Ti4BeN2 (space group Cmcm), vacancy: N by r2SCAN, with the LDA for the positron, unrelaxed -> positron lifetime τ_v with a vacancy on the N site 133 ps